DFT results

r2SCAN+rVV10 gives Fr2LiSbBr6 in Fm-3m, cubic a highest-frequency Br NQR line of 97.2 MHz.